{"compound": "Bi2SbGaTe6", "space_group": "Cm", "method": "rev-vdW-DF2", "minimum first-shell coordination distance d_min of Sb [Å]": 2.974, "maximum first-shell Sb–neighbour separation r_max [Å]": 3.286}
{"compound": "ordered Sn0.5Ge0.5Sb2Se4", "space_group": "Cm", "method": "DFT (PBE)", "minimum first-shell coordination distance d_min of Sb [Å]": 2.630, "maximum first-shell Sb–neighbour separation r_max [Å]": 3.422}
{"compound": "Ta2PSbS2", "space_group": "Cm", "method": "DFT (PBE)", "minimum first-shell coordination distance d_min of Sb [Å]": 2.594, "maximum first-shell Sb–neighbour separation r_max [Å]": 3.305}
{"compound": "ordered In0.5Al0.5Sb", "space_group": "Cm", "method": "DFT (PBEsol)", "minimum first-shell coordination distance d_min of Sb [Å]": 2.647, "maximum first-shell Sb–neighbour separation r_max [Å]": 2.828}
{"compound": "Ru3Sb4", "space_group": "C2/m", "method": "DFT (PBEsol)", "minimum first-shell coordination distance d_min of Sb [Å]": 2.584, "maximum first-shell Sb–neighbour separation r_max [Å]": 2.790}
{"compound": "InGa3Al2Sb6", "space_group": "Cm", "method": "DFT (PBEsol)", "minimum first-shell coordination distance d_min of Sb [Å]": 2.623, "maximum first-shell Sb–neighbour separation r_max [Å]": 2.790}
{"compound": "ordered GaP0.375As0.375Sb0.25", "space_group": "Pm", "method": "DFT (r2SCAN)", "minimum first-shell coordination distance d_min of Sb [Å]": 2.565, "maximum first-shell Sb–neighbour separation r_max [Å]": 2.620}
{"compound": "TaSbO5", "space_group": "Pm", "method": "DFT (PBE)", "minimum first-shell coordination distance d_min of Sb [Å]": 1.933}
{"compound": "SnGeSb4Te8", "space_group": "P2/m", "method": "rev-vdW-DF2", "minimum first-shell coordination distance d_min of Sb [Å]": 3.018, "maximum first-shell Sb–neighbour separation r_max [Å]": 3.242}
{"compound": "Ga2Al3Sb5", "space_group": "Cm", "method": "DFT (PBE)", "minimum first-shell coordination distance d_min of Sb [Å]": 2.691, "maximum first-shell Sb–neighbour separation r_max [Å]": 2.700}